compound & system & functional & remark & result \\
\hline
m-HfO$_{2}$(-111) with surface chlorine in both bridging (6.9 nm⁻²) and terminal (2.3 nm⁻²) positions & reaction Ru(dmbd)(CO)3 → Ru(dmbd)(CO)2* + CO (Ru(dmbd)(CO)3 = tricarbonyl(2,3-dimethylbutadiene)ruthenium), slab cell with a surface area of 1.31 nm² & HSE06-D3(BJ)//r2SCAN+rVV10 & not checked against measurements; includes the strain of a crowded layer & reaction energy (from the separated reactants to the adsorbed products) 0.60 eV; reaction energy (from the separated reactants to the separated products) 0.81 eV; desorption energy of the gaseous product 0.22 eV \\
Cu (111), bare & reaction Ru(EtCp)2 → C14H17Ru* + H* (by C-H scission; Ru(EtCp)2 = bis(ethylcyclopentadienyl)ruthenium) at a full inhibitor layer of 1-hexene (bound by BuCHCH2 → C6H11* + ½ H2; 2.7 per nm²), less one molecule per cell,, slab cell with a surface area of 1.48 nm² & r2SCAN+rVV10 & not checked against measurements & reaction energy (from the separated reactants to the adsorbed products) -0.93 eV \\
Mo (110), bare & reaction Si(OH)(OtBu)3 → Si(OtBu)3* + OH* (Si(OH)(OtBu)3 = tris(tert-butoxy)(hydroxy)silane) at a full inhibitor layer of butanethiol (bound by BuSH → C4H9S* + ½ H2; 5.9 per nm²), 1.54 nm² periodic slab, gas held at 10 Pa & transition-state theory on r2SCAN+rVV10 & not checked against measurements; a structure isn't fully relaxed; a surface atom is drawn up, over an unknown barrier; from a constrained structure, not a true saddle; the final products' energy is unknown; with estimated vibrations & log10 of the net rate per site in s⁻¹, ignoring competing reactions (150 °C) -108.9; log10 of the net rate per site in s⁻¹, ignoring competing reactions (250 °C) -88.8; log10 of the net rate per site in s⁻¹, ignoring competing reactions (350 °C) -75.1 \\
hydroxylated monoclinic ZrO2(-111), with 4.5 bridging OH per nm², carrying the product of O-H* + MoCp2H2 → O-MoH2(C5H5)* + CpH & reaction MoH2(C5H5)* + H2 → MoH3(C5H5)* + H* (with that H on an atom that held the fragment), 1.33 nm² periodic slab, gas held at 10 Pa & transition-state theory on optB88-vdW//r2SCAN+rVV10 & not checked against measurements; a higher saddle may lie on the way; an unconfirmed saddle; from a constrained structure, not a true saddle & Arrhenius activation energy of the reaction from the adsorbed state (250 °C) 0.71 eV; log10 of the rate constant of the reaction from the adsorbed state in s⁻¹ (250 °C) 4.3; log10 of the reverse rate constant in s⁻¹ (250 °C) 4.3; log10 of the forward rate per site in s⁻¹, ignoring the reverse reaction (250 °C) -3.7 \\
bare Ru(0001) & reaction CoCp2 → C10H9Co* + H* (by C-H scission; CoCp2 = bis(cyclopentadienyl)cobalt) at a full inhibitor layer of acetylacetone (enol) (bound by Hacac → C5H7O2* + ½ H2; 2.5 per nm²), 1.57 nm² cell & rev-vdW-DF2//r2SCAN+rVV10 & not checked against measurements; the inhibitors move aside, over an unknown barrier & reaction energy (from the separated reactants to the adsorbed products) -0.50 eV \\
bare Rh(111) & tetrakis(dimethylamido)hafnium adsorbed, 0.99 nm² cell, gas at 10 Pa & transition-state theory on r2SCAN+rVV10 & crowded by its periodic images; r2SCAN+rVV10's magnetism here may be an artefact & log10 of the equilibrium fractional coverage by the intact molecule, ignoring reactions (250 °C) 0.0 \\
a-SiO$_{2}$ with a surface OH coverage of 4.1 per nm² & reaction O-H* + Ru(EtCp)2 → O-Ru(EtCp)* + EtCpH (Ru(EtCp)2 = bis(ethylcyclopentadienyl)ruthenium) at a full inhibitor layer of bis(dimethylamino)dimethylsilane (bound by SiMe2(NMe2)2 + H* → SiC4H12N* + C2H7N; 2.1 per nm²), less one molecule per cell,, 1.45 nm² periodic slab, gas held at 10 Pa & transition-state theory on ωB97M-V//r2SCAN+rVV10 & not checked against measurements; one patch of a glass that a learned potential made; the reference layer relaxed to a lower form; the slab has a lower form; with estimated vibrations & log10 of the net rate per site in s⁻¹, ignoring competing reactions (150 °C) -20.6; log10 of the net rate per site in s⁻¹, ignoring competing reactions (250 °C) -16.9; log10 of the net rate per site in s⁻¹, ignoring competing reactions (350 °C) -14.7 \\
amorphous MoO$_{3}$ surface bearing 4.1 OH groups per square nanometer, a model of the native oxide on Mo metal & reaction Ru(cymene)(chd) → Ru(cymene)* + chd (Ru(cymene)(chd) = (1,3-cyclohexadiene)(p-cymene)ruthenium), slab cell with a surface area of 1.46 nm² & HSE06-D3(BJ)//r2SCAN+rVV10 & not checked against measurements; one patch of a glass that a learned potential made & reaction energy (from the separated reactants to the separated products) -0.34 eV \\
hexagonal-phase La$_{2}$O$_{3}$(0001) hydroxylated to 10.0 OH groups/nm² & reaction O-H* + MoCl5 → O-MoCl4* + HCl at a full inhibitor layer of aniline (bound by aniline + OH* → C6H6N* + H2O; 3.3 per nm²), slab cell with a surface area of 1.20 nm² & optB88-vdW//r2SCAN+rVV10 & not checked against measurements; a surface atom is drawn up, over an unknown barrier; from a constrained structure, not a true saddle; the adsorbed precursor is ionized, so this holds only at about one per cell; the reference layer relaxed to a lower form; the slab has a lower form; the surface has many forms, and lower ones may exist; the true top may be higher & activation barrier (from the adsorbed state) 1.22 eV \\
Ge(100)-(2×1), with one H on each dimer atom & Mo(CO)6 adsorbed, 1.28 nm² cell & HSE06-D3(BJ)//r2SCAN+rVV10 & not checked against measurements & molecular adsorption energy (negative if bound) -0.59 eV \\
NiSi(010) (bare, space group Pnma, shortest axis b) & reaction Hf(NMe2)4 → Hf(NMe2)3* + NMe2* (Hf(NMe2)4 = tetrakis(dimethylamido)hafnium) at a full inhibitor layer of butanethiol (bound by BuSH → C4H9S* + H*; 4.4 per nm²), slab cell with a surface area of 1.13 nm² & optB88-vdW//r2SCAN+rVV10 & not checked against measurements; from a constrained structure, not a true saddle; the slab has a lower form & transition-state energy (relative to the separated reactants) 3.49 eV; shift of the transition-state energy by the inhibitor (inhibited less uninhibited surface, each at its best site) 5.49 eV \\
pristine TiN(100) & reaction Mo(cht)(CO)3 → Mo(cht)(CO)2* + CO* (Mo(cht)(CO)3 = tricarbonyl(cycloheptatriene)molybdenum) at a full inhibitor layer of acetylacetone (enol) (bound by Hacac → C5H7O2* + ½ H2; 3.4 per nm²), 1.78 nm² periodic slab, gas held at 10 Pa & transition-state theory on r2SCAN+rVV10 & not checked against measurements; from a constrained structure, not a true saddle; with estimated vibrations & log10 of the reaction probability per collision (250 °C) -42.1 \\
amorphous Si3N4 with 4.3 NH2 and 4.3 NH per nm², carrying the product of N-H* + Ru(cymene)(chd) → N-Ru(cymene)(chd·H)* & reaction Ru(cymene)(chd·H)* + H2 → Ru(chd·H)(H2)* + cymene (with the co-reactant's H-H bond parted), 1.16 nm² periodic slab, gas held at 10 Pa & transition-state theory on rev-vdW-DF2//r2SCAN+rVV10 & not checked against measurements; a lower path may exist; crowded by its periodic images; its edge-sharing tetrahedra may be unusually reactive; one patch of a glass that a learned potential made; the reference surface relaxed to a lower form; the saddle covers only part of the step; the slab has a lower form; the surface rearranged as it relaxed; with estimated vibrations & Arrhenius activation energy of the reaction from the adsorbed state (250 °C) 0.80 eV; log10 of the rate constant of the reaction from the adsorbed state in s⁻¹ (250 °C) 3.7; log10 of the reverse rate constant in s⁻¹ (250 °C) 2.8; log10 of the reaction probability per collision (250 °C) -10.0 \\
Pt (111), bare & reaction Ru(EtCp)(NC4H4) → Ru(NC4H4)* + EtCp* (Ru(EtCp)(NC4H4) = (ethylcyclopentadienyl)(pyrrolyl)ruthenium), slab cell with a surface area of 1.07 nm² & RPBE//r2SCAN+rVV10 & not checked against measurements; its electronic state is in doubt & reaction energy (from the separated reactants to the adsorbed products) 0.36 eV \\
disordered RuO$_{2}$ layer on Ru(0001), with 3.8 OH per nm² (a model of ruthenium's native oxide) & reaction Ru(chd)(CO)3 → C9H7O3Ru* + H* (by C-H scission; Ru(chd)(CO)3 = tricarbonyl(1,3-cyclohexadiene)ruthenium), slab cell with a surface area of 1.57 nm² & RPBE//r2SCAN+rVV10 & r2SCAN+rVV10 missed its lab check on barriers; a lower, reacted state exists; its electronic state is in doubt; one patch of a glass that a learned potential made & activation barrier (from the adsorbed state) 0.83 eV \\
Si(100)-(2×1), with one H on each dimer atom, carrying the product of Si-H* + Ru(cymene)(chd) → Si-Ru(cymene)(chd·H)* & reaction Ru(cymene)(chd·H)* + H2 → Ru(chd·H)(H2)* + cymene (with further changes of bonds), slab cell with a surface area of 1.18 nm² & ωB97M-V//r2SCAN+rVV10 & not checked against measurements; other bonds change too; the gaseous product is hardly bound there; the precursor's own reaction is doubtful & reaction energy (from the separated reactants to the adsorbed products) 0.36 eV \\
W (110), bare & reaction [C4H9S]* + SiH2(NEt2)2 → NEt2* + [C4H9S]SiH2(NEt2) (SiH2(NEt2)2 = bis(diethylamino)silane) at a full inhibitor layer of butanethiol (bound by BuSH → C4H9S* + ½ H2; 6.1 per nm²), less one molecule per cell,, slab cell with a surface area of 1.48 nm² & rev-vdW-DF2//r2SCAN+rVV10 & not checked against measurements; from a constrained structure, not a true saddle; the reference layer relaxed to a lower form & transition-state energy (relative to the separated reactants) 4.00 eV; activation barrier (from the adsorbed state) 4.56 eV \\
amorphous WO3 with 4.1 OH per nm² (a model of tungsten's native oxide), carrying the product of O-H* + Ru(dmbd)(CO)3 → O-Ru(CO)3(dmbd·H)* & H2 adsorbed, 1.46 nm² periodic slab, gas held at 10 Pa & transition-state theory on ωB97M-V//r2SCAN+rVV10 & not checked against measurements; one patch of a glass that a learned potential made & log10 of the equilibrium fractional coverage by the intact molecule, ignoring reactions (250 °C) -7.7 \\
bare Cu(111) versus methylated amorphous SiO2 (a model of SiOCH), with 2.8 Si-CH3 and 1.4 OH per nm² & initial uptake of dicarbonyl(cyclopentadienyl)cobalt with no inhibitor, precursor at 10 Pa & transition-state theory on optB88-vdW//r2SCAN+rVV10 (no better than guessing on published processes) & r2SCAN+rVV10 missed its lab check on sticking probabilities; first steps on ideal surfaces, not a film's selectivity; one patch of a glass that a learned potential made; the limits are for a further step that takes 1 s or no time; the slab may have a lower form; this approach missed its lab check on selectivity; uptake on Cu(111) may be too high & lower limit of log10 of the uptake rate on Cu(111) over that on SiOCH (150 °C) 10.1; lower limit of log10 of the uptake rate on Cu(111) over that on SiOCH (350 °C) 3.9; upper limit of log10 of the uptake rate on Cu(111) over that on SiOCH (150 °C) 15.0; upper limit of log10 of the uptake rate on Cu(111) over that on SiOCH (350 °C) 11.0 \\
a-Al$_{2}$O$_{3}$ with a surface OH coverage of 7.2 per nm² & reaction O-[C5H10F3Si]* + MoCl5 → O-MoCl4* + [C5H10F3Si]Cl at a full inhibitor layer of (dimethylamino)dimethyl(3,3,3-trifluoropropyl)silane (bound by SiMe2(C2H4CF3)(NMe2) + H* → SiC5H10F3* + C2H7N; 1.8 per nm²), slab cell with a surface area of 1.11 nm² & rev-vdW-DF2//r2SCAN+rVV10 & not checked against measurements; one patch of a glass that a learned potential made; other bonds change too; the slab has a lower form & reaction energy (from the separated reactants to the adsorbed products) -0.77 eV; reaction energy (from the separated reactants to the separated products) -0.94 eV \\
θ-TaN(0001) with a complete NH layer occupying the sites of the next N layer & reaction N-H* + MoO2Cl2 → N-MoO2Cl* + HCl, slab cell with a surface area of 0.89 nm² & r2SCAN+rVV10 & not checked against measurements; a structure isn't fully relaxed & reaction energy (from the separated reactants to the adsorbed products) -1.34 eV; reaction energy (from the separated reactants to the separated products) -1.02 eV; desorption energy of the gaseous product 0.32 eV \\
amorphous TiO$_{2}$ (4.1 OH per nm²) that has undergone O-H* + MoO$_{2}$Br$_{2}$ → O-MoO$_{2}$Br* + HBr & reaction MoO2Br* + H2 → MoHO2* + HBr, slab cell with a surface area of 1.46 nm² & r2SCAN+rVV10 & not checked against measurements; one patch of a glass that a learned potential made; the precursor's own reaction is doubtful & activation barrier (from the adsorbed state) 1.19 eV; transition-state energy (relative to the separated reactants) 1.10 eV; reaction energy (from the separated reactants to the adsorbed products) 0.81 eV; reaction energy (from the separated reactants to the separated products) 1.26 eV; desorption energy of the gaseous product 0.45 eV \\
Ir (111), bare & reaction [C5H14NSi]* + MoO2Cl2 → Cl* + [C5H14NSi]MoO2Cl* at a full inhibitor layer of (dimethylamino)trimethylsilane (bound by SiMe3(NMe2) → SiC5H14N* + ½ H2; 1.9 per nm²), 1.59 nm² periodic slab, gas held at 10 Pa & transition-state theory on r2SCAN+rVV10 & not checked against measurements; an unconfirmed saddle; the product can fall back, so it assumes a further step that takes 1 s; with estimated vibrations & log10 of the net rate per site in s⁻¹, ignoring competing reactions (250 °C) -12.6; log10 of the net rate per site in s⁻¹, ignoring competing reactions (400 °C) -12.8; log10 of the net rate per site in s⁻¹, ignoring competing reactions (550 °C) -12.9 \\
wurtzite CoO(0001) with 5.7 bridging OH per nm² (a model of native cobalt oxide) & tricarbonyl(cycloheptatriene)molybdenum adsorbed, slab cell with a surface area of 1.40 nm² & optB88-vdW//r2SCAN+rVV10 & not checked against measurements; includes a rearrangement of the surface; the adsorbed molecule has a nearly broken bond; this method nearly closes the oxide's gap & molecular adsorption energy (negative if bound) -1.44 eV \\